Computed values

* NaH2SI in Pmma: PBEsol polycrystalline transverse sound velocity 1.364 km s⁻¹, Debye temperature Θ_D from the average sound velocity 159.1 K